{"compound": "the gas-phase reaction SrEt2 → SrHEt + C2H4", "method": "PBE0-D3(BJ)", "remark": "not checked against measurements; the saddle lies below the separated products", "single-step enthalpy barrier at 298 K [kJ/mol]": 78.7, "single-step entropy of the transition state relative to the reactants at 298 K and 1 bar [J/(mol K)]": -9}
{"compound": "amorphous Ga-Zn oxide (Ga:Zn = 1:2)", "system": "O atom (neighbours Ga at 1.83 Å (which has 4 O), Zn at 1.87 Å (3 O), Zn at 1.97 Å (4 O); 2.94 Å from the defect) at an O vacancy (charge +1; the missing O was bonded to 1 Ga and 2 Zn; nearest metals Zn at 1.6 Å, Ga at 1.8 Å, Zn at 2.4 Å, Ga at 3.2 Å and Zn at 3.4 Å)", "method": "r²SCAN", "remark": "not checked against measurements; a learned potential made the glass; this form is never the stable one in HSE06", "A_iso(¹⁷O) [MHz]": -25.5, "¹⁷O hyperfine tensor eigenvalue closest to zero [MHz]": -10.0, "intermediate-magnitude ¹⁷O A-tensor principal component [MHz]": -10.3, "largest-magnitude ¹⁷O A-tensor principal component [MHz]": -56.2}
{"compound": "process SiF3(NCO)(g) + e⁻ → SiF2(NCO)(g) + F⁺(g) + 2e⁻", "method": "r2SCAN-D4//ωB97X-D3(BJ)", "remark": "not checked against measurements", "E_th (thermochemical, 0 K) [eV]": 24.35}
{"compound": "zincblende Si0.5Ge0.5", "system": "fluorine interstitial, an ordered alloy, charge 0, spin 1/2, about Cs symmetry, nucleus: Si with 4 Ge at 2.36 to 2.40 Å, 2.36 Å from the atom with the most spin, mean of 3 alike", "method": "r2SCAN on HSE06 geometries", "remark": "this charge is never the stable one; the isotropic part lacks core polarization", "Fermi-contact hyperfine coupling a for silicon-29 [MHz]": -82.0, "axial component b of the ²⁹Si hyperfine tensor (A∥ = a + 2b) [MHz]": -2.93}
{"compound": "clean (111) facet of Cu2O", "system": "ordered monolayer of the alcohol C8H18O (R-OH → RO* + H*, R = octyl, H* on a surface anion), 1-molecule cell, 3.23 molecules/nm²", "method": "rev-vdW-DF2", "remark": "not checked against measurements; a non-stoichiometric surface may be more stable; protons moved, so the layer isn't quite the equation's product; includes a rearrangement of the surface", "SAM formation energy per molecule vs the unfunctionalized surface and gas-phase precursor (negative if exothermic) [eV]": -1.76, "reaction energy per unit area relative to the uncoated surface and gas-phase molecules (negative = favorable) [eV/nm²]": -5.7}
{"compound": "pristine β-Si3N4(0001)", "system": "C atom (in C2H5O; bonded to 3 H and C) of reacted EtOH (split into C2H5O (on Si) and H (on N)), adsorbed at an areal density of 0.67/nm²", "method": "HSE06 ΔSCF on r2SCAN+rVV10 geometries", "remark": "its lab check passed, but had no case like this; the surface is metastable, as it has a lower form; other products may be lower", "C 1s XPS binding energy referred to the vacuum level of the surface before adsorption and calibrated to a single measured peak [eV]": 289.95}
{"compound": "LaAuIn", "space_group": "P-62m, No. 189", "system": "r2SCAN lattice parameters and atomic positions", "method": "HSE06 + Boltzmann transport with a constant relaxation time", "remark": "the same calculation in r2SCAN missed its lab check on Hall coefficients for a constant mean free path; so anisotropic that a polycrystal's value can lie far from the mean", "ordinary Hall coefficient for B ∥ a and ω_cτ ≪ 1 at 295 K (R_H < 0 for electrons) [×10⁻¹⁰ m³/C]": 5.23, "low-field ordinary Hall coefficient R_H at 295 K for B ∥ c [×10⁻¹⁰ m³/C]": 25.1, "ordinary Hall coefficient R_0 in the weak-field limit at 295 K, averaged over directions (negative for electron-like carriers) [×10⁻¹⁰ m³/C]": 11.9}
{"compound": "the reaction CH3CH2CH2C* → CH3CH2CHC* + H* on Ni(111)", "method": "harmonic transition-state theory on rev-vdW-DF2", "remark": "this method missed its lab check on barriers", "base-10 logarithm of the forward reaction rate constant in s⁻¹ at 200 °C": 6.1, "base-10 logarithm of the forward reaction rate constant in s⁻¹ at 300 °C": 7.3, "base-10 logarithm of the forward reaction rate constant in s⁻¹ at 400 °C": 8.2, "base-10 logarithm of the per-site reverse rate constant in s⁻¹ at 300 °C and unit coverages": 6.9}
{"compound": "gas-phase ion-pair formation e⁻ + Hf(NH2)3(NMe2) → Hf(NH2)2(NMe2)⁺ + NH2⁻ + e⁻", "method": "ωB97M-V//ωB97X-D3(BJ)", "remark": "not checked against measurements", "E_th (thermochemical, 0 K) [eV]": 9.52}
{"compound": "β-WB", "space_group": "Cmcm", "system": "(001) top surface, current in that plane and perpendicular to [100], single crystal with fully diffuse surfaces", "method": "r2SCAN + a Boltzmann size-effect model", "remark": "not checked against measurements; its bulk resistivity comes from a calculation that missed its lab check", "resistivity at 295 K for a film thickness of 5 nm [uOhm cm]": 22.7, "resistivity at 295 K for a film thickness of 10 nm [uOhm cm]": 17.3, "resistivity at 295 K for a film thickness of 20 nm [uOhm cm]": 14.6}
{"compound": "C15 Al2Sc", "space_group": "Fd-3m", "method": "LAK", "remark": "not checked against measurements", "ballistic-limit conductance per cross-sectional area, current crossing the (001) plane [×10¹⁵ S/m²]": 0.528, "ballistic-limit conductance per cross-sectional area, current crossing the (110) plane [×10¹⁵ S/m²]": 0.544, "ballistic-limit conductance per cross-sectional area, current crossing the (111) plane [×10¹⁵ S/m²]": 0.544, "⟨G/A⟩ in the ballistic limit, averaged over all plane normals [×10¹⁵ S/m²]": 0.543}
{"compound": "near-interfacial V_O defect with one N atom added, a-Al2O3 on a-InGaZnO4", "system": "at a depth of 1.4 Å in amorphous Al2O3 from interface 2", "method": "r²SCAN", "remark": "one site in one model; not checked against measurements", "E_b(N) at constant q = +1 (vs. free N atom, E_b > 0 means bound) [eV]": 4.32, "E_b(N) at constant q = 0 (vs. free N atom, E_b > 0 means bound) [eV]": 6.27}